Formula & System & Functional & Remark & log10(rate on oxidised Cu / rate on SiO$_{2}$) at 250 °C & log10(rate on oxidised Cu / rate on SiO$_{2}$) at 400 °C & log10(rate on oxidised Cu / rate on SiO$_{2}$) at 550 °C \\
\hline
native copper oxide, modeled as Cu$_{2}$O(100) with 5.6 bridging OH groups per nm², versus amorphous SiO$_{2}$ with 4.1 OH groups per nm² & initial uptake of MoCl5 after the inhibitor butylphosphonic acid (100 Pa; a layer with a one-molecule gap in each cell wherever it stays), at 10 Pa precursor & transition-state theory on rev-vdW-DF2//r²SCAN+rVV10 (no better than guessing on published processes) & this method missed its lab check on sticking probabilities; first steps on ideal surfaces, not a film's selectivity; one patch of a glass that a learned potential made; the slab has a lower form; this approach missed its lab check on selectivity; uptake on oxidised Cu is rough & -10.9 & -8.4 & -6.9 \\